DFT results

[r²SCAN+rVV10] W(110)/w-Al₀.₆₇Sc₀.₃₃N(0001)/W(110) capacitor in short circuit, 8 cation planes thick, ordered alloy with zigzag chains of the rarer cation, bcc W strained to fit the film, abrupt single-domain model, with 1 N added for each outermost cation at its top interface, polarized toward the top interface, at the interface that the polarization points toward (remark: not checked against measurements): interfacial N–W contact density (N in the film, W in the electrode) = 33.8 per nm², closest N(film)···W(electrode) contact = 1.94 Å, mean contact distance between the film's nitrogen and the electrode's tungsten atoms = 2.07 Å, interfacial Sc–W contact density (Sc in the film, W in the electrode) = 10.9 per nm², closest Sc(film)···W(electrode) contact = 3.28 Å, mean contact distance between the film's scandium and the electrode's tungsten atoms = 3.55 Å